Crystal  Space group  System  Method  Result
Mn<sub>4</sub>GaAl  Cmmm, orthorhombic  (001) in-plane biaxial strain of -1.2%  PET-OMat-S (machine-learned potential)  energy relative to the unstrained cell 3.975 meV/atom; mean in-plane stress, positive in tension -4.745 GPa
LaZr<sub>2</sub>Ir<sub>2</sub>  I4/mmm, tetragonal  -  r2SCAN meta-GGA  density of states within about 0.2 eV of the Fermi level 0.710 states/eV per atom; Drude plasma energy (mean over directions) 3.485 eV; Drude plasma energy (in the basal plane) 3.706 eV; Drude plasma energy (along c) 2.994 eV; resistivity times mean free path, ρλ (mean over directions) 17.09 10⁻¹⁶ Ω m²; resistivity times mean free path, ρλ (in the basal plane) 15.53 10⁻¹⁶ Ω m²
CuCd<sub>2</sub>AlSe<sub>4</sub>  I-42m, tetragonal  -  PET-OMat-S (machine-learned potential)  bulk modulus 52 GPa
RbKS  F-43m, cubic  -  HSE06 hybrid DFT  calculated smallest direct gap 3.481 eV